First-principles data

- CaCu5-type LaCu5 (P6/mmm): DFT (PBEsol) ΔE$_{f}$ -0.14 eV/atom [measured: formation enthalpy = -75.7 kJ/mol (298 K)]
- TeCrO6 (Amm2): rev-vdW-DF2 ΔE$_{f}$ -1.19 eV/atom
- tetragonal Pd$_{6}$FeMn (P4/mmm): MACE-MPA-0 (machine-learned potential) ΔE$_{f}$ -0.17 eV/atom
- Mg2LaTe3F (P-6m2): PET-MAD-S 1.6 (machine-learned potential) ΔE$_{f}$ -1.92 eV/atom